Rb2VCl3F in Immm, (100) surface, 4.2 Å film by hybrid DFT (HSE06) (remark: not the ground state) => valence band maximum below the vacuum level 4.51 eV
LaRuPdSi2 in I-4m2, tetragonal, Ba substitutional on La (Ba_La), substituted fraction x = 1/9 by DFT (PBEsol) => density of states within about 0.4 eV of the Fermi energy 0.551 states/eV per atom
BaCu2Si in Pmmn, orthorhombic, neutral Si self-interstitial (Si_i), 32-atom simulation cell by r²SCAN+D3(BJ)+SOC => density of states within about 0.4 eV of the Fermi energy 0.418 states/eV per atom
Pb5S3SeTe in Imm2, orthorhombic, (100) surface, film thickness 8.5 Å by GAM (remark: doubtful) => calculated direct band gap 0.927 eV
Ag2GaBO4 in I-4, (100) surface, 12.1 Å film by DFT (PBEsol) => electron affinity (EA) 5.05 eV
Co3PtCu3 in R3m, rhombohedral, (11-20) surface, film thickness 3.8 Å by DFT (r2SCAN) => vacuum work function 4.59 eV
Rh3InPbS2 in R-3m by DFT (r2SCAN) => density of states within about 0.4 eV of the Fermi energy 0.302 states/eV per atom
Ta2NbO6 in P42/mnm, (100) surface, 9.9 Å film by DFT-LDA => electron affinity (EA) 5.05 eV
SrPd2As2P2 in Immm, orthorhombic by OFR2 => enthalpy of formation -0.52 eV/atom
Ti2NbCN2 in I4mm, tetragonal, (100) surface, film thickness 9.1 Å by DFT (PBEsol) => surface energy σ 3.13 J/m²
Ni5Ge in C2/m by DFT (PBEsol) => density of states within about 0.4 eV of the Fermi energy 1.387 states/eV per atom, degree of spin polarisation around EF -9.66 %, largest local magnetic moment (spin contribution) 0.130 μ_B
Ti2WMoS8 in Pmm2 by DFT-LDA => density of states within about 0.4 eV of the Fermi energy 0.575 states/eV per atom